Q: What does hybrid DFT (HSE06) give for Ag2CdGeS4 (I-4) (+1.5% biaxial strain in the (001) plane) (remark: without LO-TO splitting)?
A: The highest optical phonon frequency at Γ is 375 1/cm.

Task: estimate the DFT (PBEsol) result for CsLiMgO2 (C2/m) (remark: without LO-TO splitting).
Answer: highest optical phonon frequency at Γ 578 1/cm